- beryllium telluride (110) contacted by ruthenium dioxide: DFT-r2SCAN interface energy -3.97 J/m²
- tetragonal zinc fluoride (101)/rhombohedral La4Ti3O12(0001) interface: r²SCAN+rVV10 work of separation 0.937 J/m², shortest distance across 1.95 Å, interface dipole 1.48 eV
- MAX-phase Ti2AlN(0001)/tetragonal zirconium trialuminide (101) interface: r²SCAN+rVV10 work of separation 3.80 J/m², shortest distance across 2.51 Å, contact potential 0.532 eV
- cubic silver bromide (110)/cubic zinc selenide (110) interface, coincidence cell 2: r²SCAN+rVV10 work of separation 0.848 J/m², shortest distance across 2.57 Å, interface dipole 0.00156 eV